Simulation summary

* wurtzite AlN with 8.33% Ga on the cation sublattice, unstressed single-domain crystal, disorder represented by a single Al44Ga4N48 quasirandom cell: r²SCAN+rVV10 (remark: not checked against measurements) C11 404 GPa, C12 140 GPa, C13 106 GPa, C33 390 GPa, C44 120 GPa
* (112) facet of tetragonal WSi2, Si-terminated, with adsorbed NH2, surface cell area 1.24 nm²: rev-vdW-DF2 (remark: the surface itself rearranges) surface work function at 9.6 adsorbates/nm² 2.67 eV, mean net charge per adsorbate from Bader analysis, coverage 9.6 per nm² -0.77 e, surface work function at 11.3 adsorbates/nm² 2.60 eV, mean net charge per adsorbate from Bader analysis, coverage 11.3 per nm² -0.77 e, surface work function at 12.9 adsorbates/nm² 2.50 eV, mean net charge per adsorbate from Bader analysis, coverage 12.9 per nm² -0.77 e
* the aqueous cleavage of the Si-N bond of Si(NH2)3-NHSi(CH3)3 (a cluster model of SiCN) by OH⁻, 3 further explicit waters, etchant at 1 mol/L, associative path: ωB97M-V/C-PCM//B3LYP-D4 (remark: this method missed its lab check) free energy of the pre-reaction complex with respect to the isolated reactants at 25 °C 34.7 kJ/mol, ΔG_TS1 relative to the sum of the isolated reactants (Si–O bond making, T = 25 °C) 74.9 kJ/mol, free-energy difference at 25 °C (first intermediate, an adduct, minus separated reactants) 55.9 kJ/mol, ΔG‡(TS2, H transfer) measured from the separated reactants at 25 °C 81.7 kJ/mol, ΔG(IM2) relative to isolated reactants (adduct, T = 25 °C) 61.5 kJ/mol, Gibbs free energy of the product complex relative to the separated reactants at 25 °C -8.2 kJ/mol
* diamond cubic Si (space group Fd-3m), Mg on Si's site, charge -1, C3v but nearly Td symmetry, atom: the defect's Mg, with 4 Si as neighbours: r2SCAN meta-GGA (remark: a nearby empty level may soften the modes too much) Einstein frequency along the stiffest axis (all other atoms fixed) 309 1/cm, ν̃_E (intermediate-stiffness axis, all other atoms fixed) 286 1/cm, Einstein wavenumber along the softest principal axis (all other atoms fixed) 248 1/cm, ω_E (stiffest axis, all other atoms clamped, 64-site cell, 1 k-point) 308 1/cm